Computed values

crystal; symmetry; system; functional; remark; result
MnCu2In(110) surface; Fm-3m, #225; 8.6 Å thick film; SCAN+rVV10; doubtful; spin polarization around the Fermi energy -28.52 %
Mg4MnPd5(110) surface; P4/mmm, #123; 8.5 Å thick film; PBEsol; not the ground state; "spin polarization around the Fermi energy -13.09 %; maximum local spin moment 4.117 Bohr magnetons"
Sr2CoO2Cl2; I4/mmm, #139; copper on the cobalt site (Cu_Co), 1 of 5 replaced; r2SCAN; -; "spin polarization around the Fermi energy -25.67 %; total magnetization of the cell 11 Bohr magnetons; maximum local spin moment 2.492 Bohr magnetons"
CoPt3; Pmmm; (110) surface, 6.6 Å film; LDA; doubtful; spin polarization around the Fermi energy -32.13 %
NiAs-type TiS; -; chromium on the titanium site (Cr_Ti), 1 of 18 replaced; r2SCAN; -; "spin polarization around the Fermi energy 1.03 %; total magnetization of the cell 1.008 Bohr magnetons; maximum local spin moment 3.465 Bohr magnetons"
Ta2Pd9Ni; P4/mmm; neutral Ni-on-Ta antisite, 48-atom cell; r2SCAN; -; "spin polarization around the Fermi energy -34.79 %; maximum local spin moment 1.335 Bohr magnetons"
Fe2O3(0001) surface; R-3c, #167; 6.6 Å thick film; PBEsol; doubtful; spin polarization around the Fermi energy -97.32 %
RhNi5Cu6; P2/m, #10; iron on the nickel site (Fe_Ni) (next to 8 Cu and 4 Ni), 1 of 10 replaced; r2SCAN; -; "spin polarization around the Fermi energy -52.97 %; total magnetization of the cell 9.012 Bohr magnetons; maximum local spin moment 3.273 Bohr magnetons"
Ti2CrRh2CoAl2; P-4m2, #115; platinum on the rhodium site (Pt_Rh) (site 1 of 2), 1 of 8 replaced; PBEsol; doubtful: the average over energy may be far from the value at the Fermi level itself, and can even change the other way; spin polarization around the Fermi energy -66.78 %
MnPd9Au2; P4/mmm, #123; -; r2SCAN; doubtful; spin polarization around the Fermi energy -9.96 %
AmP(110) surface; Fm-3m, #225; 11.9 Å thick film; PBEsol; -; "spin polarization around the Fermi energy 98.06 %; maximum local spin moment 5.956 Bohr magnetons"
Sc2C; P-3m1, #164; iron on the scandium site (Fe_Sc), 1 of 18 replaced; r2SCAN; -; "spin polarization around the Fermi energy -19.58 %; total magnetization of the cell 1.226 Bohr magnetons; maximum local spin moment 2.884 Bohr magnetons"
MnPt2Sn4; R-3m; (10-11) surface, 11.1 Å film; PBEsol; doubtful; spin polarization around the Fermi energy -21.14 %
Ca2CoNiN2; Pmmm, #47; neutral nitrogen vacancy (V_N) (next to 2 Ni), supercell size: 24 atoms; PBEsol; doubtful; "spin polarization around the Fermi energy -14.21 %; total magnetization of the cell 1.143 Bohr magnetons; maximum local spin moment 0.829 Bohr magnetons"
Mg2MnAu9; P4/mmm, #123; neutral magnesium antisite on the gold site (Mg_Au) (site 1 of 4), supercell size: 24 atoms; HISS; -; "spin polarization around the Fermi energy -9.31 %; total magnetization of the cell 9.645 Bohr magnetons; maximum local spin moment 4.655 Bohr magnetons"
NiI3; R-3; -; r2SCAN+rVV10; -; "spin polarization around the Fermi energy 86.19 %; maximum local spin moment 0.987 Bohr magnetons"
ZrTa2MoS8; Pmm2, #25; neutral molybdenum antisite on the tantalum site (Mo_Ta) (site 2 of 2), supercell size: 24 atoms; r2SCAN+rVV10; -; "spin polarization around the Fermi energy 22.12 %; maximum local spin moment 0.348 Bohr magnetons"
hexagonal GdH3; P-3c1, #165; neutral lithium at an interstitial site (Li_i), supercell size: 24 atoms; r2SCAN; doubtful; spin polarization around the Fermi energy -0.10 %
Y6MnAs2(10-10) surface; P-62m, #189; 6.7 Å thick film; r2SCAN; doubtful; spin polarization around the Fermi energy 9.07 %
Mn7As4; P-6m2, #187; -; r2SCAN; -; "spin polarization around the Fermi energy -9.52 %; maximum local spin moment 4.126 Bohr magnetons"
BaCaCuBiO5; P4mm, #99; -; HSE06; -; "spin polarization around the Fermi energy -35.17 %; maximum local spin moment 0.725 Bohr magnetons"
tetragonal Sr2CoMoO6; -; -; r2SCAN; doubtful: two programs disagree under PBEsol; spin polarization around the Fermi energy -97.14 %
ordered VW0.5Mo0.5Te4; Pmm2, #25; -; r2SCAN+rVV10; doubtful: the average over energy may be far from the value at the Fermi level itself, and can even change the other way; spin polarization around the Fermi energy -22.02 %
DyAu2In; Fm-3m; (110) surface, 4.9 Å film; r2SCAN; -; "spin polarization around the Fermi energy -55.31 %; maximum local spin moment 4.497 Bohr magnetons"